reaction Ru(cymene)(tmm)* → Ru(cymene)* + tmm* on Ru(0001) precovered with 7.5 O per nm², 1.59 nm² cell, cymene: p-cymene, tmm: trimethylenemethane; harmonic transition-state theory on RPBE//rev-vdW-DF2 (remark: any barrier to entering the layer is left out; only an estimate, as no saddle converged; may be too fast, as any rise to the separated fragments isn't counted); log10 of the reactive sticking coefficient at 300 °C, neglecting site blocking by the layer -10.8
O2* → 2 O* on Rh(111) with 1.3 nm⁻² of preadsorbed hexafluoroacetylacetonate, 1.57 nm² cell, hfac: hexafluoroacetylacetonate; harmonic transition-state theory on rev-vdW-DF2 (remark: this method missed its lab check on clean surfaces' barriers; any barrier to entering the layer is left out); log10 of the reactive sticking coefficient at 300 °C, neglecting site blocking by the layer 0.0
*NH3 → *NH2 + *H on Mo(321) predosed with fluorine to 10.8 atoms nm⁻², supercell area of 1.11 nm²; harmonic transition-state theory on r²SCAN+rVV10//rev-vdW-DF2 (remark: the same calculation in rev-vdW-DF2 missed its lab check on clean surfaces' barriers; any barrier to entering the layer is left out); log10 of the reactive sticking coefficient at 300 °C, neglecting site blocking by the layer -4.5
the reaction CH3CH2OH* → CH2CH2OH* + H* on Ir(111) precovered with 7.8 Cl per nm², 1.03 nm² cell; harmonic transition-state theory on optB88-vdW//rev-vdW-DF2 (remark: the same calculation in rev-vdW-DF2 missed its lab check on clean surfaces' barriers; the barrier may be too high, as the path starts above the reactants' lowest state; the search may have missed a lower arrangement of the layer); log10 of the reactive sticking coefficient at 300 °C, neglecting site blocking by the layer -11.5